Computed values

Task: estimate the HSE06 result for NaLaAg2(BO3)2 (P21/c).
Answer: magnetic moment 0.0 μB/atom

Task: estimate the r²SCAN result for Rb2PbZnS4 (No. 121).
Answer: magnetic moment 0.0 μB/atom

Q: What does r²SCAN give for GaCr(BO3)2 (R-3)?
A: The magnetic moment is 0.3 μB/atom.

Q: What does r²SCAN give for CsAuZn (No. 166)?
A: The magnetic moment is 0.0 μB/atom.

Q: What does r2SCANh give for Pb3Mo2O9 (No. 166)?
A: The magnetic moment is 0.0 μB/atom.

Q: What does r²SCAN give for YCuO2 (No. 13)?
A: The magnetic moment is 0.0 μB/atom.

Task: estimate the r2SCAN+U result for Ra2BaCoO4(O2) (No. 2).
Answer: magnetic moment 0.0 μB/atom

Q: What does r²SCAN give for Mg30CdZnO32 (No. 123)?
A: The magnetic moment is 0.0 μB/atom.